Computed values

sodium copper sulfide NaCuS (R3m, no. 160), (11-20) surface by r2SCAN+rVV10 → surface energy per unit area 0.4 J/m^2
intermetallic Ba4Au3Sn20 (R3m, no. 160) by r²SCAN → cell volume per atom 32 A^3/atom
magnesium hafnate (R3c, no. 161) by r2SCAN, quasi-harmonic to first order → direction-averaged linear expansion coefficient α_L(300 K) computed with the r2SCAN functional 7.4 ppm/°C, average linear thermal expansion coefficient from 300 to 1000 K calculated with r2SCAN 8.9 ppm/°C, average Grüneisen parameter at 300 K (r2SCAN) 1.34, r2SCAN thermal pressure coefficient at 300 K 3.70 MPa/K
AgGeO5Ta (C2/c, no. 15) by r²SCAN → density ρ 6.97 g cm⁻³, decomposition energy ΔE_d (compound minus competing phases) 9 meV atom⁻¹, cohesion energy 5.68 eV per atom
Al2SbTe (P-3m1, no. 164), temperature: 300 by Boltzmann equation in r2SCAN+rVV10 → average lattice thermal conductivity at 300 K from the Boltzmann transport equation with r2SCAN 14.24 W/mK, lattice contribution to the thermal conductivity along the least conducting axis at 300 K, calculated by solving the BTE with the r²SCAN functional 1.82 W/mK, κ_L,max/κ_L,min (r2SCAN+vdW, 300 K) 11.2, mean relative phonon linewidth at 300 K (dispersion-corrected r2SCAN) 0.6 %, off-diagonal share of the lattice thermal conductivity at 300 K from r2SCAN Boltzmann transport 0.00 %
CdGa4ON4 (R3m), temperature: 300 by r²SCAN → κ_L along the highest-κ direction at 300 K (r2SCAN, BTE) 67.16 W/mK, lattice contribution to the thermal conductivity at 300 K (directional average, single isotope per element, r2SCAN + BTE) 56.67 W/mK, r2SCAN BTE 4ph share of heat-carrying phonon scattering at T = 300 K 7.3 %, phonon MFP at 50% of cumulative κ_L at 300 K from the Boltzmann transport equation with r2SCAN 91.5 nm, lattice thermal conductivity along the a axis at 300 K from the Boltzmann transport equation with r2SCAN 67.16 W/mK, BTE-calculated b-direction phonon thermal conductivity κ_ph at 300 K in r2SCAN 67.16 W/mK
pyrochlore aluminum fluoride, temperature: 300, grain: 1 by r²SCAN → lattice thermal conductivity κ_L in the c direction at 300 K from the phonon BTE with the r2SCAN functional 13.92 W/mK; vs experimental value: AlF3 (phase not stated): thermal conductivity 0.31 W/(m K) (cross-plane, 0.194-0.544 um film on sapphire)
lead hafnium oxide PbHfO4 (Cmmm, no. 65), temperature: 300, grain: 20 by Boltzmann equation in PET-MAD, on a structure that the potential relaxed and DFT didn't → direction-averaged κ_L for 20 nm grains at 300 K from the phonon BTE with an MLIP 7.30 W/mK
copper niobium oxide CuNb3O8 (P-1, no. 2) by r²SCAN → K_0 153 GPa
cesium tin germanide Cs2SnGe (I-4c2, no. 120) by HSE06 → computed smallest direct gap 1.32 eV, computed E_g^SOC 1.31 eV
InS2SbSe (R-3m, no. 166) by r2SCAN+rVV10 → scattering efficiency S of the strongest band at Raman shifts above 50 cm⁻¹ 15114.3 10⁻⁹ per cm and steradian, total Raman scattering efficiency above 50 cm⁻¹ (excluding LO modes) 58349.3 10⁻⁹ per cm and steradian, area of the dominant Raman line normalised to that of the whole spectrum 26 %, highest Γ-point phonon frequency without LO–TO splitting 280 cm^-1
Ho2CuGe3 (P3m1) by r²SCAN → K_0 88 GPa